Calculated properties

| Crystal | Symmetry | System | Method | Remark | Energy of the true interstitial above the lowest form, where it takes a host atom's site [eV] |
|---|---|---|---|---|---|
| nickel monosilicide | Pnma | interstitial Nb diffusion, lattice parameters b < a < c | RPBE on r²SCAN geometries | not checked against measurements | 1.42 |